{"formula": "Te2SbAsCl2", "sg": "Cm", "xc": "DD-PBE0+SOC", "remark": "doubtful: the k-points may have missed a band edge, or a crossing of bands", "computed bandgap energy [eV]": 0.97}
{"formula": "Ag₅Sc", "sg": "C2/m, monoclinic", "case": "biaxially strained by +2% in the (010) plane, cell otherwise fixed", "xc": "HSE06", "computed bandgap energy [eV]": 0.00}
{"formula": "PdNiSn", "sg": "P-62m", "xc": "HSE06", "computed bandgap energy [eV]": 0.00}
{"formula": "Nb₄Ta₃", "sg": "I4/mmm, tetragonal", "xc": "HSE06", "computed bandgap energy [eV]": 0.00}
{"formula": "Ag₂PbGeO₄", "sg": "I222, orthorhombic", "xc": "r2SCAN", "computed bandgap energy [eV]": 0.98}
{"formula": "Sr₄As₂ClBr", "sg": "P1̄, triclinic", "case": "P1̄ ordered phase", "xc": "HSE06", "computed bandgap energy [eV]": 2.08}
{"formula": "AlRh₂Nb₂Sb", "sg": "I4̄2d, tetragonal", "xc": "rev-vdW-DF2", "remark": "doubtful: the gap is so narrow that the bands may be crossed or inverted", "computed bandgap energy [eV]": 0.12}
{"formula": "ordered GeSe₀.₅Te₀.₅", "sg": "Pmn2₁, orthorhombic", "xc": "GLLB-SC", "computed bandgap energy [eV]": 0.74}
{"formula": "GaSr₂BaO₄F", "sg": "I4/mcm, tetragonal", "xc": "DD-PBE0", "computed bandgap energy [eV]": 6.63}
{"formula": "Zr3PtNiAgAl3", "sg": "P-6", "xc": "vdW-DF2", "computed bandgap energy [eV]": 0.00}
{"formula": "ordered Hf₁.₅Zr₀.₅O", "sg": "C2/m, monoclinic", "xc": "HSEsol", "computed bandgap energy [eV]": 0.00}
{"formula": "Au₃B₂", "sg": "Imma, orthorhombic", "xc": "PBEsol", "computed bandgap energy [eV]": 0.00}
{"formula": "Sc₄SbS₂", "sg": "Cmcm, orthorhombic", "xc": "HISS", "computed bandgap energy [eV]": 0.00}
{"formula": "FeLuNSe", "sg": "P4/mmm, tetragonal", "xc": "r2SCAN", "remark": "not the ground state; doubtful: the run may have ended in a false, metastable or unconverged electronic or spin state", "computed bandgap energy [eV]": 0.00}
{"formula": "Y₃PS₂", "sg": "C2/m, monoclinic", "case": "Immm ordered phase", "xc": "LDA", "computed bandgap energy [eV]": 0.00}
{"formula": "AuCuCs₂I₆", "sg": "I4/mmm, tetragonal", "xc": "CAM-B3LYP", "computed bandgap energy [eV]": 3.89}